{"formula": "Ba₃Rh₄Sb₄", "sg": "Immm, orthorhombic", "xc": "r2SCAN+rVV10", "nearest neighbours (Rh–Sb) [Å]": 2.60, "nearest neighbours (Ba–Sb) [Å]": 3.42}
{"formula": "Sc₂PdGa", "sg": "Fm3̄m, cubic", "xc": "DFT-r2SCAN", "nearest neighbours (Sc–Ga) [Å]": 2.88, "nearest neighbours (Sc–Pd) [Å]": 2.88}